{"compound": "Hf3GaC2", "space_group": "P63/mmc", "system": "(20-21) surface plane", "method": "r2SCAN", "specific surface energy [J/m^2]": 2.2}